trimolybdenum silicide (Mo$_3$Si) (Pm$\bar{3}$n, #223), one Br atom captured by the Mo monovacancy; r²SCAN (remark: not checked against measurements; the small cell strains the interstitial, raising its energy); log10 of the vacancies per host atom needed to trap half of the Br (100 °C) -99.1; log10 of the vacancies per host atom needed to trap half of the Br (400 °C) -55.3; log10 of the vacancies per host atom needed to trap half of the Br (800 °C) -35.0